First-principles data

Compound & Space group & Case & Functional & Density of states within about 0.2 eV of the Fermi level [states/eV per atom] \\
\hline
Pt$_{3}$Cu$_{4}$ & I4/mmm & (100) facet, film 6.8 angstroms in thickness & BEEF-vdW & 0.615 \\
HfTaSi & P4/nmm & (100) facet, film 11.3 angstroms in thickness & DFT-PBEsol & 0.720 \\